DFT results

- F-terminated Si(111) (one F per surface Si atom), etch step (*Si)2SiF2 + HCl(g) → (*Si)SiClF2 + *SiH (HCl breaking the Si-Si back bond; once the site has reacted with 1 F2), 1.15 nm² slab model: r2SCAN+rVV10 (remark: an adsorbed atom starts beneath the surface; other bonds change too) dipole change Δμ per cell along the outward surface normal (adsorbed-product state minus starting surface) 0.05 e Å
- α-cristobalite SiO2(101) with 4.9 Si-H per nm², etch step (*O)3SiH + HF(g) → (*O)2SiHF + *OH (HF breaking the Si-O back bond), 1.63 nm² slab model: r2SCAN+rVV10 dipole change Δμ per cell along the outward surface normal (adsorbed-product state minus starting surface) 0.03 e Å